When single In atom on S-deficient freestanding monolayer 1T-HfS2, with a closest pair of S atoms removed from the top and bottom surfaces (at the site where it adsorbs) is calculated with r2SCAN+rVV10, the shortest In–S distance d_min is 3.05 angstrom.